Simulation summary

SG4 run on Ga1 La2 Pt3 Si4 (C222), Lu on the La site (Lu(La)), sublattice concentration 1/6 (remark: doubtful: it includes the strain energy of another functional's geometry) finished: substitution energy = 0.80 eV
GGA-PBEsol run on M-type GdTaO4, P on the O site (P(O)) (3-fold site), sublattice concentration 1/16 finished: substitution energy = 7.28 eV
PET-MAD-S 1.6 (machine-learned potential) run on C1 Hf1 N1 Ti1 (P4mm), vanadium on the Ti site (next to 5 C and 1 N), sublattice concentration 1/12 finished: substitution energy = 1.36 eV
HSE run on Ti4Ag3 (I4/mmm), Hf substituting for Ti (site 1 of 2), 1 in 20 finished: substitution energy = 0.07 eV
GGA-PBEsol run on MgNi2In (P4/mmm), Li substituting for Mg, 1 in 8 finished: substitution energy = 0.40 eV
HSE run on Ti2ZnSb3 (P-4m2), Cd substituting for Zn, 1 in 4 finished: substitution energy = 0.67 eV
PET-OMat-S (machine-learned potential) run on Ir2 Pd1 Y4 (R-3m), Lu on the Y site (Lu(Y)) (7-fold site), sublattice concentration 1/16 finished: substitution energy = -0.23 eV
HSE06+D3(BJ) run on 1T-TiSe2, Si on the Ti site (Si(Ti)), sublattice concentration 1/9 (remark: doubtful: it includes the strain energy of another functional's geometry) finished: substitution energy = 3.07 eV